Computed values

Task: estimate the DFT (r2SCAN) result for the (001) surface of YbPdZn (Pnma) (3.9 Å film) (remark: doubtful: the k-mesh, or the interpolation on it, may be too coarse).
Answer: vacuum work function 3.0 eV

Q: What does hybrid DFT (HSE06) give for S1 Sc1 (101̄0) (No. 194) (slab thickness = 12.3 Å)?
A: The vacuum work function is 3.4 eV.

Q: What does HSEsol give for a (001) film of ZrNb2Mo2 (about 9 Å thick (on the ordered crystal's own axes), with Cr for the outermost Mo) (remark: doubtful)?
A: The vacuum work function is 4.1 eV.

Q: What does vdW-DF3-opt1 give for Ga2 Mg1 Sr1 Zn1 (100) (No. 119) (slab thickness = 6.5 Å)?
A: The vacuum work function is 3.7 eV.

Task: estimate the DFT-PBEsol result for As1 Sb4 Y5 (100) (No. 139) (slab thickness = 8.6 Å).
Answer: vacuum work function 3.9 eV

Task: estimate the HISS result for Cu3 Ni4 Zn1 (100) (No. 139) (slab thickness = 4.0 Å) (remark: doubtful: the cells may be in different spin or electronic states, so their differences needn't come from the stated change).
Answer: vacuum work function 4.0 eV

Q: What does r2SCAN+SOC give for the (11-20) surface of CaAu2AgAl2 (P-3m1) (4.4 Å film)?
A: The vacuum work function is 4.1 eV.

Q: What does r2SCAN+D3(BJ) give for a 2D sheet of Se5 Zr1 (No. 63) (layer number N = 1)?
A: The vacuum work function is 5.2 eV.

Task: estimate the hybrid DFT (HSE06) result for La2 Pd1 Rh2 (101) (No. 127) (slab thickness = 5.1 Å).
Answer: vacuum work function 2.7 eV

Q: What does DFT (r2SCAN) give for Al1 Cu2 (001) (No. 63) (slab thickness = 6.4 Å)?
A: The vacuum work function is 4.7 eV.

Task: estimate the DFT (r2SCAN) result for Pt2 Rh1 Ru5 (112̄0) (No. 156) (slab thickness = 6.8 Å).
Answer: vacuum work function 4.6 eV

Task: estimate the hybrid DFT (HSE06) result for the (100) surface of PtCu2Al (I-4m2) (5.6 Å film) (remark: doubtful).
Answer: vacuum work function 4.6 eV